First-principles data

* Mn3SnC (space group #221), carbon-site boron, 1 in 7: r2SCAN meta-GGA mean density of states in a window of roughly ±0.4 eV centred on EF 0.593 states/eV per atom, spin polarization near the Fermi level -26.84 %, total spin moment per cell 73.6 μB, largest local spin magnetic moment μ_spin 3.393 μB
* Hf4TaSe10 (space group #164), selenium-site chlorine (site 1 of 5), 1 in 40: PET-MAD-S 1.6 (machine-learned potential) (remark: doubtful: it includes the strain energy of another functional's geometry) ΔE_sub -0.6 eV
* AuAlS2 (space group #13), (010)-oriented surface, 14.1 Å film: HSE03 calculated minimum direct band gap 2.178 eV
* MgRuIrGe (space group #216), magnesium-site tin, 1 in 8: r2SCAN meta-GGA mean density of states in a window of roughly ±0.4 eV centred on EF 0.254 states/eV per atom
* AuCuGa2O4 (space group #187): r2SCAN meta-GGA calculated minimum direct band gap 1.814 eV
* Ta2W2Se7Te (space group #6), tantalum-site scandium (next to 5 Se and 1 Te), 1 in 4: r2SCAN+rVV10 mean density of states in a window of roughly ±0.4 eV centred on EF 0.417 states/eV per atom
* Sc2S3 (space group Fddd), V substituting for Sc (site 1 of 2), 1 in 16: PET-OMat-S (machine-learned potential) ΔE_sub 2.9 eV
* MnSbTe (space group #14), (001)-oriented surface, 5.9 Å film: BEEF-vdW work function φ 4.6 eV